Calculations on S-adsorbed W(110) (θ = 1.2 S/nm², initially adsorbate-free surface) (0.85 nm² cell) with r²SCAN+rVV10 (remark: from a provisional projection) yield a ⟨ICOHP⟩ of intact W–W back bonds, before modification, surface W sites taking up 1 added S of -2.59 eV and a mean ICOHP of the intact W–W back bonds after modification, for surface W bonded to 1 added S of -2.41 eV.